Simulation summary

Within RPBE ΔSCF on r²SCAN+rVV10 geometries, an O atom (bonded to 2 O) of intact adsorbed O3 on bare Cu(100) (coverage 0.99 per nm²) (remark: at best metastable, as a reacted form is lower) is found to have a binding energy of the O 1s photoemission line (zero at the Fermi level, calibrated using one measured line) of 532.25 eV.